Task: estimate the HISS result for a (110) film of Ru3PtGeSi3 (about 11 Å thick, with Pb for the outermost Si).
Answer: computed E_gap 0.00 eV

Task: estimate the PBEsol result for a neutral N-site vacancy (VN) in AuSr6N in C2/m (32-atom cell, from the pure elements).
Answer: E_form 1.51 eV

Task: estimate the r2SCAN result for rock-salt SnSe.
Answer: cell parameter a 6.000 Å
Experiment gives it a = 6.02 Å (halite, 298 K).

Q: What does PBEsol give for ordered CdSiP0.5As1.5 in C2?
A: The bulk modulus K is 72 GPa.

Task: estimate the PBEsol result for a neutral As antisite on the Se site (AsSe) (site 3 of 4) in Tl2AgAsSe4 in P1 (32-atom cell).
Answer: total spin moment ms of the cell 0.994 μB and maximum spin magnetic moment on a single atom 0.167 μB

Q: What does r2SCAN give for Ni2Fe in P-62m?
A: The cell parameter a is 6.828 Å and the unit-cell parameter c is 2.456 Å.

Q: What does SevenNet-0 (machine-learned potential) give for WSi7GeC7 in Cm (middle pair) (remark: doubtful: the cells may differ in a second way, such as a distortion that only some of them made, so their differences needn't come from the stated change)?
A: The defect pairing energy (negative when pairing is favourable) is -0.901 eV.

Q: What does AM05 give for substitutional La on the Ca site (LaCa) (6-fold site) in PdCa4O6 in R-3c (1 in 16)?
A: The computed widest gap in the density of states around EF is 1.591 eV and the computed HOMO-LUMO gap is 0.000 eV.